{"compound": "lakargiite (calcium zirconium oxide)", "system": "(001) facet, 8.3 Å film", "method": "r²SCAN+rVV10", "calculated smallest valence-to-conduction band gap at the same k-point [eV]": 4.223}
{"compound": "Al1 As4 B3", "space_group": "R3m", "system": "(11-20) facet, 3.5 Å film", "method": "HSE06", "calculated smallest valence-to-conduction band gap at the same k-point [eV]": 2.336}
{"compound": "K1 Sb1 Zn1", "space_group": "P-6m2", "system": "(11-20) facet, 6.7 Å film", "method": "GW (G0W0 from r²SCAN)", "calculated smallest valence-to-conduction band gap at the same k-point [eV]": 2.289}
{"compound": "GaAl4P4As", "space_group": "Cm", "system": "(010) surface, 7.8 Å film", "method": "HSE06", "calculated smallest valence-to-conduction band gap at the same k-point [eV]": 2.252}
{"compound": "Cd1 S3 Zn2", "space_group": "Imm2", "system": "(100) facet, 5.8 Å film", "method": "HSE06", "calculated smallest valence-to-conduction band gap at the same k-point [eV]": 3.189}
{"compound": "calcium peroxide", "space_group": "Immm", "system": "(001) facet, 13.7 Å film", "method": "HSEsol", "calculated smallest valence-to-conduction band gap at the same k-point [eV]": 4.111}
{"compound": "ordered Si0.5Ge0.5", "space_group": "P2_1/m", "system": "(010) facet, 7.8 Å film, hydrogen-capped", "method": "HSE06", "calculated smallest valence-to-conduction band gap at the same k-point [eV]": 1.794}
{"compound": "Pb1 Se2 Sn1", "space_group": "P4/nmm", "system": "(100) facet, 8.5 Å film", "method": "HSE03", "calculated smallest valence-to-conduction band gap at the same k-point [eV]": 1.138}
{"compound": "Rb3AuSn4", "space_group": "Pmmn", "system": "(100) surface, 7.1 Å film", "method": "HSE06", "calculated smallest valence-to-conduction band gap at the same k-point [eV]": 1.345}
{"compound": "As5 Ga6 P1", "space_group": "C2", "system": "(100) facet, 17.9 Å film", "method": "HSE06", "calculated smallest valence-to-conduction band gap at the same k-point [eV]": 1.522}
{"compound": "Al1 In2 N3", "space_group": "P-3m1", "system": "(11-20) facet, 6.3 Å film", "method": "HISS", "calculated smallest valence-to-conduction band gap at the same k-point [eV]": 0.293}
{"compound": "CsAcS2", "space_group": "R-3m", "system": "(11-20) surface, 11.1 Å film", "method": "HLE17", "calculated smallest valence-to-conduction band gap at the same k-point [eV]": 3.021}